Calculated properties

DFT-LDA predicts that In4PAs2Sb in R3m has a V/N of 28.1 A^3/atom. PET-MAD-S 1.6 (machine-learned potential) gives orthorhombic Fr4CuBr3 in Cmmm, No. 65 a lowest zone-center optical phonon frequency (negative if imaginary) of 16.93 1/cm. HSE12 gives Pt2Mo-type VNi2 in Immm, No. 71 (remark: without LO-TO splitting) a highest optical phonon frequency at Γ of 287 1/cm. SCAN+rVV10 gives orthorhombic SeO2 in Aea2, No. 41 an E_f of -0.65 eV/atom. Measurements on SeO2 (P42/mbc) find a formation enthalpy of -230 kJ/mol (298 K).